[transition-state theory on ωB97M-V//r²SCAN+rVV10] amorphous Si3N4 with surface densities of 4.3 NH2 and 4.3 NH per nm², reaction Mo(CO)6 → MoC6O6(NH2)* (in which the surface's Si-N bond parts, with what it took from the surface in brackets) at a full inhibitor layer of octylphosphonic acid (bound by OctPO3H2 + NH2* → PC8H18O3* + NH3; 4.3 per nm²), less one molecule per cell,, lateral cell area 1.16 nm², under 10 Pa of gas (remark: not checked against measurements; from a constrained structure, not a true saddle; its edge-sharing tetrahedra may be unusually reactive; one patch of a glass that a learned potential made; the final products' energy is unknown; the reference layer relaxed to a lower form; the slab has a lower form; with estimated vibrations): log10 of the net rate per site in s⁻¹ at 150 °C, ignoring competing reactions = -49.0, log10 of the net rate per site in s⁻¹ at 250 °C, ignoring competing reactions = -39.7, log10 of the net rate per site in s⁻¹ at 350 °C, ignoring competing reactions = -33.3
[transition-state theory on rev-vdW-DF2//r²SCAN+rVV10] amorphous SiO2 surface with an OH density of 4.1 nm⁻², reaction O-H* + Y(MeCp)3 → O-Y(MeCp)2* + MeCpH (Y(MeCp)3 = tris(methylcyclopentadienyl)yttrium), lateral cell area 1.45 nm², under 10 Pa of gas (remark: this method missed its lab check on sticking probabilities; one patch of a glass that a learned potential made; the slab has a lower form): log10 of the net rate per site in s⁻¹ at 150 °C, ignoring competing reactions = 4.1, log10 of the net rate per site in s⁻¹ at 250 °C, ignoring competing reactions = 4.0, log10 of the net rate per site in s⁻¹ at 350 °C, ignoring competing reactions = 3.4, log10 of the net rate per site in s⁻¹ at 450 °C, ignoring competing reactions = 2.7
[transition-state theory on r²SCAN+rVV10] bare copper(111), reaction [C6H4N3]* + Ru(tmm)(CO)3 → [C6H4N3]Ru(tmm)(CO)2* + CO (Ru(tmm)(CO)3 = tricarbonyl(trimethylenemethane)ruthenium) at a full inhibitor layer of benzotriazole (bound by benzotriazole → C6H4N3* + ½ H2; 4.7 per nm²), less one molecule per cell,, lateral cell area 1.48 nm², under 10 Pa of gas (remark: not checked against measurements; with estimated vibrations): log10 of the net rate per site in s⁻¹ at 150 °C, ignoring competing reactions = -18.2, log10 of the net rate per site in s⁻¹ at 250 °C, ignoring competing reactions = -14.9, log10 of the net rate per site in s⁻¹ at 350 °C, ignoring competing reactions = -12.7
[transition-state theory on rev-vdW-DF2//r²SCAN+rVV10] bare W(110), reaction MoCl5 → MoCl4* + Cl* at a full inhibitor layer of phenylphosphonic acid (bound by PhPO3H2 → PC6H6O3* + ½ H2; 2.0 per nm²), less one molecule per cell,, 1.48 nm² cell, gas at 10 Pa (remark: not checked against measurements; from a constrained structure, not a true saddle; other bonds change too; the product can fall back, so it assumes a further step that takes 1 s; with estimated vibrations): log10 of the net rate per site in s⁻¹ at 250 °C, ignoring competing reactions = 3.6, log10 of the net rate per site in s⁻¹ at 400 °C, ignoring competing reactions = 3.1, log10 of the net rate per site in s⁻¹ at 550 °C, ignoring competing reactions = 2.7
[transition-state theory on rev-vdW-DF2//r²SCAN+rVV10] bare Ru(0001), reaction Si(OH)(OtBu)3 → Si(OH)(OtBu)2* + OtBu* (Si(OH)(OtBu)3 = tris(tert-butoxy)(hydroxy)silane) at a full inhibitor layer of butanethiol (bound by BuSH → C4H9S* + ½ H2; 5.7 per nm²), 1.57 nm² cell, gas at 10 Pa (remark: not checked against measurements; a surface atom is drawn up, over an unknown barrier; from a constrained structure, not a true saddle; the final products' energy is unknown; with estimated vibrations): log10 of the net rate per site in s⁻¹ at 150 °C, ignoring competing reactions = -84.1, log10 of the net rate per site in s⁻¹ at 250 °C, ignoring competing reactions = -68.8, log10 of the net rate per site in s⁻¹ at 350 °C, ignoring competing reactions = -58.4
[transition-state theory on rev-vdW-DF2//r²SCAN+rVV10] amorphous HfO2 with 6.7 OH per nm², reaction O-H* + HfCl4 → O-HfCl3* + HCl at a full inhibitor layer of 1,2,4-triazole (bound by triazole + OH* → C2H2N3* + H2O; 4.2 per nm²), less one molecule per cell,, 1.19 nm² cell, gas at 10 Pa (remark: not checked against measurements; an unconfirmed saddle; one patch of a glass that a learned potential made; other bonds change too; with estimated vibrations): log10 of the net rate per site in s⁻¹ at 150 °C, ignoring competing reactions = -1.2, log10 of the net rate per site in s⁻¹ at 250 °C, ignoring competing reactions = -0.1, log10 of the net rate per site in s⁻¹ at 350 °C, ignoring competing reactions = -0.2
[transition-state theory on r²SCAN+rVV10] a-MoO3 surface (4.1 OH nm⁻²) representing the native oxide of molybdenum, reaction O-H* + Ru(PhEt)(Et-chd) → O-Ru(Et-chd)(PhEt·H)* (Ru(PhEt)(Et-chd) = (1-ethyl-1,4-cyclohexadiene)(ethylbenzene)ruthenium), lateral cell area 1.46 nm², under 10 Pa of gas (remark: this method missed its lab check on sticking probabilities; a higher saddle may lie on the way; a lower path may exist; one patch of a glass that a learned potential made; the product can fall back, so it assumes a further step that takes 1 s; with estimated vibrations): log10 of the net rate per site in s⁻¹ at 150 °C, ignoring competing reactions = -11.2, log10 of the net rate per site in s⁻¹ at 250 °C, ignoring competing reactions = -9.2, log10 of the net rate per site in s⁻¹ at 350 °C, ignoring competing reactions = -7.8, log10 of the net rate per site in s⁻¹ at 450 °C, ignoring competing reactions = -7.1
[transition-state theory on r²SCAN+rVV10] amorphous Al2O3 surface with an OH density of 7.2 nm⁻², reaction [C5H7O2]* + Hf(NMe2)4 → NMe2* + [C5H7O2]Hf(NMe2)3* (Hf(NMe2)4 = tetrakis(dimethylamido)hafnium) at a full inhibitor layer of acetylacetone (enol) (bound by Hacac + OH* → C5H7O2* + H2O; 3.6 per nm²), lateral cell area 1.11 nm², under 10 Pa of gas (remark: not checked against measurements; from a constrained structure, not a true saddle; one patch of a glass that a learned potential made; the product can fall back, so it assumes a further step that takes 1 s; the slab has a lower form; the top may be a constrained point on the way into the layer; with estimated vibrations): log10 of the net rate per site in s⁻¹ at 150 °C, ignoring competing reactions = -25.1, log10 of the net rate per site in s⁻¹ at 250 °C, ignoring competing reactions = -21.5
[transition-state theory on r²SCAN+rVV10] bare rhodium(111), reaction Hf(NMe2)4 → C8H23HfN4* + H* (by C-H scission; Hf(NMe2)4 = tetrakis(dimethylamido)hafnium) at a full inhibitor layer of butanethiol (bound by BuSH → C4H9S* + ½ H2; 7.0 per nm²), less one molecule per cell,, lateral cell area 0.99 nm², under 10 Pa of gas (remark: not checked against measurements; a surface atom is drawn up, over an unknown barrier; from a constrained structure, not a true saddle; r2SCAN+rVV10's magnetism here may be an artefact; the final products' energy is unknown; the reference layer relaxed to a lower form; with estimated vibrations): log10 of the net rate per site in s⁻¹ at 150 °C, ignoring competing reactions = -47.9, log10 of the net rate per site in s⁻¹ at 250 °C, ignoring competing reactions = -40.1, log10 of the net rate per site in s⁻¹ at 350 °C, ignoring competing reactions = -34.7
[transition-state theory on r²SCAN+rVV10] uncovered cubic TaN(100) in a distorted form, reaction Hf(NEtMe)4 → C12H31HfN4* + H* (by C-H scission, on the surface's metal atoms; Hf(NEtMe)4 = tetrakis(ethylmethylamido)hafnium), lateral cell area 1.54 nm², under 10 Pa of gas (remark: this method missed its lab check on sticking probabilities; a structure isn't fully relaxed; the ideal slab's distortion is peculiar to this cell; with estimated vibrations): log10 of the net rate per site in s⁻¹ at 150 °C, ignoring competing reactions = 1.5, log10 of the net rate per site in s⁻¹ at 250 °C, ignoring competing reactions = 3.5, log10 of the net rate per site in s⁻¹ at 350 °C, ignoring competing reactions = 4.0, log10 of the net rate per site in s⁻¹ at 450 °C, ignoring competing reactions = 4.0
[transition-state theory on optB88-vdW//r²SCAN+rVV10] bare molybdenum(110), reaction [C4H9S]* + AlCl3 → Cl* + [C4H9S]AlCl2* at a full inhibitor layer of butanethiol (bound by BuSH → C4H9S* + ½ H2; 5.9 per nm²), less one molecule per cell,, lateral cell area 1.54 nm², under 10 Pa of gas (remark: not checked against measurements; from a constrained structure, not a true saddle; other bonds change too; the rate leaves out the wait in a deeper state, so may be far too fast; the separated products may be too high; the top may be a constrained point on the way into the layer; with estimated vibrations): log10 of the net rate per site in s⁻¹ at 150 °C, ignoring competing reactions = 0.0, log10 of the net rate per site in s⁻¹ at 250 °C, ignoring competing reactions = 0.0, log10 of the net rate per site in s⁻¹ at 350 °C, ignoring competing reactions = 0.0
[transition-state theory on HSE06-D3(BJ)//r²SCAN+rVV10] a-Ta2O5/O-Ru(EtCp)* with 4.7 OH nm⁻², formed via O-H* + Ru(EtCp)(NC4H4) → O-Ru(EtCp)* + pyrrole, reaction Ru(EtCp)* + H2 → RuH* + EtCpH, lateral cell area 1.27 nm², under 10 Pa of gas (remark: not checked against measurements; a lower path may exist; one patch of a glass that a learned potential made; the product can fall back, so it assumes a further step that takes 1 s; the slab has a lower form): log10 of the net rate per site in s⁻¹ at 150 °C, ignoring competing reactions = -13.9, log10 of the net rate per site in s⁻¹ at 250 °C, ignoring competing reactions = -13.3, log10 of the net rate per site in s⁻¹ at 350 °C, ignoring competing reactions = -11.1, log10 of the net rate per site in s⁻¹ at 450 °C, ignoring competing reactions = -8.5